DFT results

Formula	Symmetry	Method	Result
Sr3RuSb3	C2/m, No. 12	r²SCAN	mass per unit volume 5.63 g/cm³; energy above the convex hull of competing phases 157 meV atom⁻¹; E_coh per atom 3.61 eV/atom; DOS(EF) 0.53 per eV per atom
Sr4O2(SO4)S	P1, No. 1	r²SCAN	mass per unit volume 4.03 g/cm³; energy above the convex hull of competing phases 87 meV atom⁻¹; E_coh per atom 5.04 eV/atom
Au2RuSe3	P1, No. 1	r²SCAN+rVV10	mass per unit volume 9.81 g/cm³; energy above the convex hull of competing phases 67 meV atom⁻¹; E_coh per atom 3.98 eV/atom; DOS(EF) 0.11 per eV per atom
TlPr2MnTe5	Pmmn	r²SCAN	mass per unit volume 6.57 g/cm³; energy above the convex hull of competing phases 50 meV atom⁻¹; DOS(EF) 0.07 per eV per atom
Y2Ge	Pnma, No. 62	r²SCAN	mass per unit volume 5.34 g/cm³; energy above the convex hull of competing phases 60 meV atom⁻¹; E_coh per atom 4.80 eV/atom; DOS(EF) 0.36 per eV per atom
Al2Hf3N5	P3m1	r²SCAN	mass per unit volume 9.54 g/cm³; energy above the convex hull of competing phases 242 meV atom⁻¹; E_coh per atom 6.58 eV/atom; DOS(EF) 0.07 per eV per atom
Fe2PdS4	Cmmm, No. 65	r²SCAN+rVV10	mass per unit volume 4.73 g/cm³; energy above the convex hull of competing phases 85 meV atom⁻¹; E_coh per atom 4.25 eV/atom; DOS(EF) 0.46 per eV per atom
BiIr2O7	Pbcn, No. 60	r²SCAN+rVV10	mass per unit volume 9.67 g/cm³; energy above the convex hull of competing phases 157 meV atom⁻¹; E_coh per atom 4.58 eV/atom; DOS(EF) 0.53 per eV per atom
PdTiO2	Pmm2, No. 25	r²SCAN+U	mass per unit volume 6.13 g/cm³; energy above the convex hull of competing phases 187 meV atom⁻¹
RbNbO3	R-3	r²SCAN	mass per unit volume 4.62 g/cm³; energy above the convex hull of competing phases 9 meV atom⁻¹; E_coh per atom 5.86 eV/atom
YZn4Ge2	P6_3/mmc, No. 194	r²SCAN	mass per unit volume 6.00 g/cm³; energy above the convex hull of competing phases 89 meV atom⁻¹; E_coh per atom 2.81 eV/atom; DOS(EF) 0.20 per eV per atom
ZrNiAg2	P4/nmm, No. 129	r²SCAN	mass per unit volume 9.15 g/cm³; energy above the convex hull of competing phases 116 meV atom⁻¹; E_coh per atom 4.13 eV/atom; DOS(EF) 0.69 per eV per atom
Mn2GeO5	C2/c	r²SCAN+U	mass per unit volume 4.60 g/cm³; energy above the convex hull of competing phases 61 meV atom⁻¹
PdRuMoO6	P1, No. 1	r²SCAN	mass per unit volume 6.40 g/cm³; energy above the convex hull of competing phases 57 meV atom⁻¹; E_coh per atom 5.07 eV/atom; DOS(EF) 0.21 per eV per atom
PtGaSi2	R-3m	r²SCAN	mass per unit volume 7.20 g/cm³; energy above the convex hull of competing phases 117 meV atom⁻¹; E_coh per atom 4.77 eV/atom; DOS(EF) 0.26 per eV per atom
Cu2Ga2O5	Pna2_1, No. 33	r²SCAN	mass per unit volume 6.41 g/cm³; energy above the convex hull of competing phases 67 meV atom⁻¹; E_coh per atom 4.51 eV/atom